First-principles data

Crystal; Symmetry; Case; Theory; Remark; Result
Al; Fm-3m; Cu-B pair (Cu on Al's site and interstitial B), 108-site supercell; DFT (r2SCAN); "not checked against measurements; may not be converged with the k-mesh; only an order of magnitude, with no vibrational entropy"; "log₁₀ K_pair at 100 °C (dilute-limit equilibrium ratio of pair concentration to the product of isolated-solute concentrations, all per host atom) 2.0; log₁₀ K_pair at 400 °C (dilute-limit equilibrium ratio of pair concentration to the product of isolated-solute concentrations, all per host atom) 1.8"
the gas-phase dissociative ionization e⁻ + SiEt(NMe2) → Si(NMe2) + C2H5⁺ + 2 e⁻; -; -; B2GP-PLYP-D3(BJ)//ωB97X-D3(BJ); not checked against measurements; thermodynamic threshold energy at 0 K 10.88 eV
F-for-O substitution in amorphous In-Zn oxide with 1 In to every 5 Zn; -; averaged over sites; HSE06 (relaxed in HSE06); "a learned potential made the glass; not checked against measurements; some of its traps are shallow in r2SCAN, and may ionise in a larger cell"; (+1/-1) level's depth below the conduction band minimum -0.90 eV
In2 Zr1; #141; cell and coordinates from the r²SCAN meta-GGA; LAK; -; "resistivity–mean free path product for transport along a, constant-λ approximation 22.0 ×10⁻¹⁶ Ω m²; ρλ along the c axis at constant λ 34.8 ×10⁻¹⁶ Ω m²; ρ0λ from the directionally averaged conductivity in the constant-mean-free-path approximation 25.1 ×10⁻¹⁶ Ω m²"
gas-phase dissociation ClNO2⁻ (much stretched) → ClNO⁻ (as loosely held pieces) + O; -; -; ωB97M-V//ωB97X-D3(BJ); not checked against measurements; dissociation energy at 0 K 3.35 eV
amorphous Si₃N₄ surface with 4.3 NH₂ nm⁻² and 4.3 NH nm⁻²; -; "reaction [C4H7O2]* + MoCl5 → Cl* + [C4H7O2]MoCl4 at a full inhibitor layer of butanoic acid (bound by nPrCOOH + NH2* → C4H7O2* + NH3; 4.3 per nm²), less one molecule per cell,, 1.16 nm² slab cell, gas phase at 10 Pa"; transition-state theory on r2SCAN+rVV10; "not checked against measurements; an unconfirmed saddle; its edge-sharing tetrahedra may be unusually reactive; one patch of a glass that a learned potential made; the separated products may be too high; the slab has a lower form; with estimated vibrations"; "log10 of the site-normalized net reaction rate in s⁻¹ at 250 °C, with competing channels neglected -13.7; log10 of the site-normalized net reaction rate in s⁻¹ at 400 °C, with competing channels neglected -11.1; log10 of the site-normalized net reaction rate in s⁻¹ at 550 °C, with competing channels neglected -9.4"
H at the coincidence-site-lattice interface Rh(111)/bcc Ta(110); -; 1 solute per 0.75 nm², 6:5 surface unit cell match, twist angle 19.5°, Ta strain -0.4% and -2.4%; DFT (r2SCAN); "not checked against measurements; an idealized interface, with no sites tried inside the Ta; the host has moments that may be an artifact; the conductor would break within itself first"; bulk-to-free-surface segregation energy of an interstitial solute in rhodium, onto the Rh fracture surface (negative ⇒ segregation favoured) -0.86 eV
Si(100)-(2×1):H with one H per dimer Si; -; ordered monolayer of the alkene C13H24 (Si-H* + R-CH=CH2 → Si-CH2CH2R*, R = undec-10-enyl), 3.38 molecules/nm², 2 per cell; r2SCAN+rVV10 on rev-vdW-DF2 geometries; "this kind of calculation missed its lab check; such changes were mostly too negative"; work function change upon coating (vacuum level shift, no band bending) -0.52 eV
gaseous IrCl(CO); -; name: carbonylchloroiridium; binary-encounter-Bethe (BEB) theory on Hartree-Fock orbitals with an ωB97M-V threshold; "not checked against measurements; Hartree-Fock's electronic state may differ from DFT's"; "70 eV total electron ionisation (EI) cross-section 11.1 Å²; 100 eV total electron ionisation (EI) cross-section 11.0 Å²; 200 eV total electron ionisation (EI) cross-section 8.93 Å²; 500 eV total electron ionisation (EI) cross-section 5.37 Å²; 1000 eV total electron ionisation (EI) cross-section 3.29 Å²"
gaseous Zn(OtBu); -; name: (tert-butoxo)zinc; PBE0-D3(BJ)//ωB97X-D3(BJ); "not checked against measurements; the ion is at best metastable"; ionization energy (adiabatic) 7.97 eV
amorphous InGaZnO₄ with a low mass density of 5.53 g cm⁻³; -; "H atom (of a hydroxyl; nearest O at 0.974 and 2.03 Å; its O has Ga at 1.93 Å (which has 4 O), In at 2.22 Å (5 O)) at interstitial H (charge -1; as a hydroxyl; nearest metals In at 2.6 Å, Ga at 2.6 Å, Ga at 3.1 Å, In at 3.3 Å and Ga at 3.4 Å)"; DFT (r2SCAN); "such values missed their lab check, which had only other elements; a learned potential made the glass; metals trap two of the electrons, and in HSE06 such forms are almost never as stable as charge +1"; "electric quadrupole coupling constant C_Q of the ²H nucleus 0.272 MHz; electric field gradient asymmetry parameter 0.08"
adsorbate-free Mo(110); -; C atom (bonded to 2 H and 2 C) of intact adsorbed EtCOOH, coverage 0.89 × 10¹⁴ cm⁻²; r2SCAN on r2SCAN+rVV10 geometries; -; "ground-state Bader charge of C 0.06 e; C Bader charge (core-hole state, incl. hole charge) -1.08 e; gain in QTAIM electron population of the adsorbate due to the core hole (exaggerates the charge transfer) 0.48"
amorphous Y2O3 on amorphous SiO2; -; mean line of the regular O atoms inside the amorphous Y2O3 in a stack; r2SCAN ΔSCF on HSE06 geometries; one small model of the interface; O 1s core level to amorphous Y₂O₃ VBM energy separation (calibrated to one measured peak) 527.63 eV
wurtzite-structure GaN with an overall cation-site Sc fraction of 16.7% and the dopants filling adjacent cation layers along c in turn; -; Ga₄₀Sc₈N₄₈ cell at zero stress, most favorable ferroelectric switching path found without constraints in 48 formula units; HSE06 on r2SCAN+rVV10 geometries; not checked against measurements; energy barrier to polarisation reversal, ΔEb 89.2 meV per formula unit
SiH3(NMe2) adsorbed on bare AlN(10-10); -; 1.08 intact molecules per nm²; r2SCAN+rVV10; "not checked against measurements; at best metastable, as a reacted form is lower in r2SCAN+rVV10"; electronic adsorption energy ΔE_ads, exothermic negative -2.15 eV
Nb(110) with 3.3 F per nm² on its terrace; -; etch step *NbOF + *F → NbOF2(g) (the Nb is an adatom, and takes F from the terrace), 1.23 nm² cell; rev-vdW-DF2//r2SCAN+rVV10; "not checked against measurements; a higher saddle may lie on the way; its electronic state is in doubt; the product is barely a minimum"; Ea,rev (from the adsorbed products) 0.03 eV
Si at the coincidence-site interface joining Mo(110) to TiN(001); -; solute coverage 1 atom per 0.84 nm², 12:10 coincidence cell, 26.2° rotation, TiN strained -1.9% and -4.1%; DFT-PBEsol; "the same calculation in r2SCAN missed its lab check; an idealized interface, with no sites tried inside the TiN; the fracture surfaces are metastable"; Rice-Wang change in work of separation per solute atom, solute on the TiN fracture surface (negative if embrittling) 3.18 eV
dissociation of adsorbed AlCl₂F into adsorbed AlClF and an adsorbed Cl atom on Al-terminated γ-TiAl(110); -; -; r2SCAN+rVV10//rev-vdW-DF2; "this method puts whole depositions too far uphill; the slab's lower magnetic state isn't used"; ΔE_rxn (species adsorbed separately) 0.32 eV
Sn(SH)₄(g) dissociating to Sn(SH)₃(g) and SH(g); -; -; CCSD(T)//ωB97X-D3(BJ); not checked against measurements; 0 K bond dissociation energy 2.91 eV
adsorbed CO on the Si₀.₅Ge₀.₅(100)-2×1 surface with singly H-terminated dimers (one H per dimer atom); -; coverage 0.82 per nm², reacted: its C on 1 Ge and 1 Si, inserted into a surface bond, and in the surface 1 Ge-Si bond opened; HSE06-D3//r2SCAN+rVV10; "not checked against measurements; one random arrangement of the alloy; other products may be lower"; adsorption energy of the reacted state relative to the gas-phase molecule (negative if exothermic) -0.16 eV
HfO2; Pca21; Al on Hf's site next to N on O's site, in its lowest form at each charge; DD-r2SCAN; "the supercell may bias an open shell's anisotropy; not checked against measurements"; "dE_f/dε_∥ ((001) biaxial strain, tension positive, charge state +1, EF = E_VBM) 3 meV/%; strain sensitivity of the charged-state formation energy at the VBM, q = +1, uniaxial tensile stress along [100], signed per unit tensile strain 6 meV/%"
Al7 N8 Sc1; #8; Co on the Sc site (Co_Sc), ordered phase of the alloy; DFT (r2SCAN); -; "Q_Bader(Co), q = +2 1.31 e; Q_Bader(Co), q = 0 1.34 e; Q_Bader(Co), q = -1 1.07 e"
isolated Kr atom on a suspended pristine bilayer of hexagonal SiO₂; -; at the penetration transition state; r2SCAN+rVV10; within the noise; frozen-sheet imaginary wave number ν̃‡ along the reaction coordinate 87 cm⁻¹
SiICH₃ adsorbed on the Cu(111) surface; -; -; rev-vdW-DF2; some starts fell apart, so it may be short-lived; "Bader charge on the adsorbate (net) 0.06 e; adsorption-induced work function change at a coverage of one adsorbate per 0.9 nm² -0.76 eV; harmonic ν_max of the adsorbate 2995 cm⁻¹"